## hexagonal AlInTe3 in No. 169
DFT (r2SCAN) results
calculated band-gap energy: 1.19 eV

## cubic GeMg2O4 in No. 227
hybrid DFT (HSE06) results
calculated lowest direct bandgap: 5.22 eV
expt.: GeMg2O4 (spinel, Fd-3m): optical gap = 5.1 eV (film, spectroscopic ellipsometry)

## rhombohedral CdSe2Zn in No. 160
optB86b-vdW results
formation enthalpy: -0.60 eV/atom

## monoclinic As2I2Sb2Se5 in No. 5, gap: HSE06, wavelength: 589, thickness: 500
r2SCAN+rVV10 with independent particles and HSE06's gap, at long wavelengths results
n(0) (IPA): 3.15
static birefringence Δn (IPA): 0.394

## cubic AuLuPtSc in No. 216
r2SCAN, from the optical spectrum results
intraband plasma frequency: 6.25 eV

## ScRu2Sn in Fm-3m
DFT (r2SCAN) results
electrical resistivity of a square nanowire 8 nm wide at room temperature (r2SCAN): 48.5 μΩ-cm

## monoclinic Cd2PSbSr in No. 11
r2SCAN+rVV10 results
m*_DOS,e: 0.50 m_0
m*_e along the lightest axis: 0.15 m_0
electron effective mass in the heaviest direction: 3.14 m_0
interband spacing to the next-higher band at the electron band edge: 0.48 eV
density of states effective mass of holes m_dh: 0.32 m_0
minimum eigenvalue of the hole effective-mass tensor: 0.09 m_0

## hexagonal HfN in No. 194
r2SCAN+rVV10 results
magnetic moment: 0.00 μB per atom